First-principles data

Within transition-state theory on optB88-vdW//r2SCAN+rVV10 (no better than guessing on published processes), the initial uptake of HfCl4 after the inhibitor acetylacetone (enol) (100 Pa; a full layer wherever it stays) on clean Cu(111) vs. amorphous Ta2O5 with 4.7 OH/nm² (precursor at 10 Pa) (remark: r2SCAN+rVV10 missed its lab check on sticking probabilities; first steps on ideal surfaces, not a film's selectivity; one patch of a glass that a learned potential made; the limits are for a further step that takes 1 s or no time; the slab has a lower form; this approach missed its lab check on selectivity; uptake on Cu(111) may be too high) is found to have a lower limit of log10 of the uptake-rate ratio Cu(111)/Ta2O5 at 150 °C of -8.1 and a log10(uptake rate on Cu(111) / uptake rate on Ta2O5) at 150 °C, upper limit of 0.0.